Calculated properties

formula & symmetry & system & method & result \\
\hline
Mg3BN3 & P63/mmc & - & r2SCAN, without spin-orbit coupling, over all directions & me* 0.36 m0 \\
Ti3W2MoB4 & Amm2 & - & r²SCAN & modulus of rigidity (G) 204 GPa; tensile modulus 487 GPa \\
1:2 ordered perovskite barium magnesium tantalum oxide & - & - & an optimally tuned hybrid (PBE-based, with a spin-orbit correction) & calculated smallest vertical gap minus fundamental gap at the optimally tuned hybrid level 0.12 eV \\
Ag16Mg7O32Tl & I-4, #82 & - & r²SCAN & net spin moment 0.0 μB per atom \\
S3Sb16Se21 & P-1, #2 & Na dopant on a Sb site (Na(Sb)) & the study of a defect (r2SCAN+rVV10, along one configuration coordinate) & Huang-Rhys factor of the defect 85.4 \\
PuTe3 & Cmcm, #63 & - & r2SCAN+rVV10 & E_exf per unit area 22.83 meV Å⁻² \\
Hg5Lu & Cmmm, #65 & - & r²SCAN & modulus of rigidity (G) 10 GPa; tensile modulus 29 GPa \\
lithium cadmium borate & P-1, #2 & - & HSE06+D3 & ΔHf -2.1 eV/atom \\